DFT results

Ta2Cu (Fmmm, orthorhombic); MACE-MPA-0 (machine-learned potential); bulk modulus: 157 GPa
Zr2Ta3NbN2 (P4mm, tetragonal), -1.6% (001) biaxial strain; DFT-HSE06; computed energy gap: 0.00 eV